First-principles data

- Mo₂AlGe₃ in C2: r2SCAN largest atom-resolved magnetic moment 0.33 μB, magnetisation μ0M 0.09 T, absolute value of the spin polarization at EF 11 %, magnetic energy difference ΔE = E_other − EFM (lowest-energy other order) 5 meV per magnetic atom
- La4InS3 in Pm-3m: PBEsol ΔEf -1.69 eV per atom
- BaCdZnSb₂ in Pnma: HSE06+D3 ΔEf -0.64 eV per atom
- CsMnBi in P4/nmm, temperature: 300: r2SCAN+rVV10 (remark: without scattering by spins) LTC in the direction of easiest heat flow at 300 K from the phonon Boltzmann equation at the r2SCAN level 2.90 W/m-K, lattice contribution to the thermal conductivity at 300 K (directional average, single isotope per element, r2SCAN + BTE) 2.21 W/m-K, lattice thermal conductivity along the a axis at 300 K from the Boltzmann transport equation with r2SCAN 2.90 W/m-K, r2SCAN lattice thermal conductivity κL in the b direction at 300 K from the phonon Boltzmann equation 2.90 W/m-K, phonon thermal conductivity along the c axis at 300 K from r2SCAN Boltzmann transport calculations 0.84 W/m-K
- Cs₂WSe₄ in Pnma: r2SCAN+rVV10 G-modulus 9 GPa, Young's modulus (Y) 22 GPa
- Y₃CO in C2: r2SCAN ΔEf -1.54 eV per atom
- NiRhIn₂ in Fm-3m: PBEsol bulk modulus B 156 GPa
- Ti3S4 in P63/m: PBEsol ΔEf -1.59 eV per atom
- Mg3BeS4 in R3m: r2SCAN bulk modulus B 73 GPa
- GaNb3S6 in Cm: HSE06 calculated bandgap 0.00 eV
- Li3MgSi4 in C2: r2SCAN net magnetization 0.00 Bohr magnetons per atom
- CuPd2O3 in Cccm: r2SCAN+rVV10 V/N 11.7 Å³/atom
- KPb₄V₃O₁₂ in P6₃: r2SCAN+U net magnetization 0.00 Bohr magnetons per atom
- Li₄ZnAlAs₃ in Cm: r2SCAN net magnetization 0.00 Bohr magnetons per atom
- Ba₆V₄SeS₁₅ in Cc: r2SCAN lattice thermal conductivity along the a axis at 300 K from the Boltzmann transport equation with r2SCAN 0.29 W/m-K, r2SCAN lattice thermal conductivity κL in the b direction at 300 K from the phonon Boltzmann equation 0.31 W/m-K, phonon thermal conductivity along the c axis at 300 K from r2SCAN Boltzmann transport calculations 0.31 W/m-K, mean free path above which phonons carry half of the heat at 300 K (Boltzmann transport, r²SCAN) 2.8 nm, lattice contribution to the thermal conductivity at 300 K (directional average, single isotope per element, r2SCAN + BTE) 0.31 W/m-K, proportion of heat-carrying phonon scattering due to four-phonon interactions in an r2SCAN BTE calculation at 300 K 18.7 %
- IrAsS in R3m: r2SCAN+D4 bulk modulus B 148 GPa